Formula	Case	Theory	Remark	ΔEB(Ru 3d5/2) relative to the substrate line [eV]	Initial-state component of the Ru 3d5/2 binding energy shift with respect to the substrate line [eV]	Ru 3d5/2 core-level shift from the substrate line (final-state part only) [eV]
pristine RuAl(110)	surface Ru atom (bonded to 6 Al and 4 Ru, and to Al of the adsorbate; level with the adsorbate-free surface's top heavy atom) beside reacted AlCl3 (split into AlCl2 (on Ru) and Cl (on Al and Ru)), surface coverage 1.00 nm⁻²	r2SCAN ΔSCF on r2SCAN+rVV10 geometries	its lab check passed, but had no case like this; other products may be lower	0.06	0.09	-0.03